- SrMn2SiGe [Cmcm]: optB86b-vdW (remark: doubtful: it includes the strain energy of another functional's geometry) mixing energy relative to SrMn2Ge2 and SrMn2Si2 in the I4/mmm structure 1.602 meV/atom